Computed values

According to r2SCAN + spin-orbit coupling, TiCo₄Zn (space group F4̄3m) has a spin magnetisation of 0.87 T.
According to r2SCAN + spin-orbit coupling, L21 Ni₂FeAl has a spin magnetisation of 0.96 T.